With DFT (LDA), we obtain for orthorhombic TlGaS2 (thallium gallium disulfide) (I222) (remark: doubtful: the cell and its end members may not have kept one structure) an energy relative to the composition-weighted average of TlS and GaS in their I4/mcm forms of 15.81 meV/atom.